First-principles data

| Compound | Space group | System | Method | Net spin moment of the cell [μB] |
|---|---|---|---|---|
| LiNaH<sub>2</sub>S<sub>2</sub> | C2 | As<sub>S</sub>, 1 of 8 replaced | PBEsol+D3(BJ) | 1 |